Within r2SCAN+rVV10, the etch step HBr(g) → Br (on 1 Ti) + H (on 1 C) (HBr breaking its H-Br bond) on clean TiC(100) (cell area 1.21 nm²) (remark: not checked against measurements) is found to have a reaction energy referenced to the separated reactants of -1.41 eV. the reaction MoCp2* → Mo(Cp)* + (Cp)* on Mo(321) was studied in harmonic transition-state theory on r2SCAN+rVV10//rev-vdW-DF2 (remark: the same calculation in rev-vdW-DF2 missed its lab check on barriers; the barrier may be too low, as DFT didn't follow the whole path), where its base-10 logarithm of the forward reaction rate constant in s⁻¹ at 200 °C equals 10.4, its base-10 logarithm of the forward reaction rate constant in s⁻¹ at 300 °C equals 10.8, its base-10 logarithm of the forward reaction rate constant in s⁻¹ at 400 °C equals 11.2 and its log10 of the reverse reaction rate per site in s⁻¹ at unit coverages and 300 °C equals 6.5. the gas-phase reaction ZnMe(acac) → Zn(acac) + Me (acac: acetylacetonato) was studied in PBE0-D3(BJ) (remark: the same calculation in ωB97M-V missed its lab check), where its DH_298 (bond dissociation enthalpy) equals 301.6 kJ mol⁻¹ and its entropy change of the reaction at 298 K and 1 bar equals 143 J/(mol K). Within transition-state theory on optB88-vdW//r2SCAN+rVV10, the reaction [CH3O3S]* + MoCl5 → Cl* + [CH3O3S]MoCl4* at a full inhibitor layer of methanesulfonic acid (bound by MeSO3H → CH3SO3* + ½ H2; 6.1 per nm²) on bare tungsten(110) (1.48 nm² slab cell, gas phase at 10 Pa) (remark: not checked against measurements; each molecule is taken to wait as the bound ion; from a constrained structure, not a true saddle; the adsorbed precursor is ionized, so this holds only at about one per cell; the final products' energy is unknown; with estimated vibrations) is found to have a log10(r<sub>net</sub> / s⁻¹) per site at 250 °C, competing reactions neglected of -32.9, a log10(r<sub>net</sub> / s⁻¹) per site at 400 °C, competing reactions neglected of -23.3 and a log10(r<sub>net</sub> / s⁻¹) per site at 550 °C, competing reactions neglected of -19.0. the reaction CCHCHCCHO* + O* → CCHCHCCO* + OH* on Rh(211) was studied in r2SCAN+rVV10//rev-vdW-DF2 (remark: not checked against measurements; the slab's lower magnetic state isn't used), where its ΔE<sub>rxn</sub> (species adsorbed separately) equals -0.17 eV. Within r2SCAN, wurtzite-type GaN with calcium substituted on 4.17% and silicon on 4.17% of the cation sites (stress-free, Ga<sub>44</sub>Ca<sub>2</sub>Si<sub>2</sub>N<sub>48</sub> SQS supercell, one configuration) (remark: not checked against measurements) is found to have a lattice parameter a of 3.196 angstrom and a c-axis length of 5.198 angstrom. Within r2SCAN+rVV10, the removal of one surface atom as SiF4(g) on F-exchanged β-Si<sub>3</sub>N<sub>4</sub>(0001) (initially 6.0 NH<sub>2</sub> and 6.0 NH per nm², 4.0 NH<sub>2</sub> per nm² replaced by F) (cell area 1.50 nm²) (remark: not checked against measurements; an upper bound) is found to have a removal energy at the easiest site found, with any ligands taken from the surface of 12.90 eV. Within B2GP-PLYP-D3(BJ)//ωB97X-D3(BJ), the gas-phase dissociative ionization e⁻ + ZrF4(SMe2) → ZrF3(SMe2)⁺ + F + 2 e⁻ (remark: not checked against measurements) is found to have a thermodynamic threshold energy at 0 K of 12.54 eV. Within LDA, TiO<sub>2</sub> in the anatase structure (epitaxial (112) film at -2% misfit strain, C2/c symmetry, undistorted anatase axes with a ≤ b, single-domain state at 0 K, strain held fixed) (remark: the same calculation in r2SCAN+rVV10 missed its lab check) is found to have an orientationally averaged static dielectric constant of 42.3, a static relative permittivity along the film normal of 51.9, a static dielectric constant ε<sub>0</sub> in the a direction of 50.1, a static ε<sub>r</sub> along b of 50.1 and a static permittivity ε<sub>c</sub> of 26.7. Within ωB97M-V//ωB97X-D3(BJ), gaseous YCl3(OMe2) (name: trichloro(dimethyl ether)yttrium) (remark: not checked against measurements) is found to have an ionisation energy (vertical) of 10.92 eV, an adiabatic ionization energy (AIE) of 9.82 eV, an adiabatic electron affinity E<sub>ea</sub> of 0.38 eV and a vertical electron detachment energy of the anion of 1.12 eV. Zn grown pseudomorphically on Pd(110) (3 monolayers) was studied in r2SCAN+rVV10 (remark: the program warned about an electronic state; the slab's magnetism may be an artefact), where its WF equals 4.00 eV, its nearest-neighbour distance between first-layer atoms and substrate Pd atoms equals 2.47 angstrom, its Bader charge q per atom, first atomic layer equals 0.33 e and its abs(μ<sub>spin</sub>) per atom (Hirshfeld, top layer) equals 0.00 μB. The initial uptake of tetrakis(ethylmethylamido)hafnium after the inhibitor trimethoxy(propyl)silane (100 Pa; a layer with a one-molecule gap in each cell wherever it stays) on W(110) (bare) against a-Si<sub>3</sub>N<sub>4</sub> terminated by NH<sub>2</sub> at 4.3 per nm² and NH at 4.3 per nm² (precursor gas at 10 Pa) was studied in transition-state theory on r2SCAN+rVV10 (no better than guessing on published processes) (remark: this method missed its lab check on sticking probabilities; first steps on ideal surfaces, not a film's selectivity; one patch of a glass that a learned potential made; the slab has a lower form; this approach missed its lab check on selectivity), where its log10 of the relative uptake rate on W(110) versus Si<sub>3</sub>N<sub>4</sub> at 150 °C equals -0.2. NO adsorbed on Si-terminated ZrSi2(021) (axes c < a < b) was studied in RPBE//rev-vdW-DF2 (remark: the same calculation in rev-vdW-DF2 missed its lab check on binding energies; the surface itself rearranges), where its harmonic Gibbs free energy of adsorption at 10 Pa and 200 °C equals -0.70 eV, its harmonic Gibbs free energy of adsorption at 10 Pa and 300 °C equals -0.44 eV and its harmonic Gibbs free energy of adsorption at 10 Pa and 400 °C equals -0.19 eV. Within r2SCAN, a He interstitial defect in TiSi<sub>2</sub> (Fddd) (helium pressure of 1 bar, provided no compound is formed) (remark: not checked against measurements) is found to have a base-10 logarithm of the solid solubility of helium at 100 °C in atoms per matrix atom of -60.1, a base-10 logarithm of the solid solubility of helium at 400 °C in atoms per matrix atom of -36.0 and a base-10 logarithm of the solid solubility of helium at 800 °C in atoms per matrix atom of -24.7. Within HSE06 (partly with r2SCAN force constants) + T-matrix and Boltzmann transport, a La-on-Al substitution in alpha-Al<sub>2</sub>O<sub>3</sub> (R-3c) (isotropic average, 1×10²⁰ cm⁻³ neutral defects, La displaced from the lattice site after relaxation) (remark: the same calculation in r2SCAN missed its lab check; may not be converged in the phonon mesh) is found to have a lattice thermal conductivity at 300 K with a boundary scattering length of 20 nm of 10.0 W/(m K), a lattice thermal conductivity at 300 K with a boundary scattering length of 100 nm of 14.9 W/(m K) and a lattice thermal conductivity at 300 K with a boundary scattering length of 1000 nm of 20.7 W/(m K). Within rev-vdW-DF2 with HSE06 band edges, Zr on B's site in BN (F-43m) (with the pure elements as reservoirs) (remark: not converged with the cell's size; not checked against measurements) is found to have a formation energy with the Fermi level at midgap of 8.79 eV and a preferred defect charge q with the electron chemical potential at mid-gap of 1 e.